compound & space group & case & method & remark & formation energy [eV] \\
\hline
HgZn4S2Te3 & R3m & neutral S vacancy (site 1 of 2), 40-atom cell, from the pure elements & rMS-RPBEl & doubtful: it includes the strain energy of another functional's geometry & 3.29 \\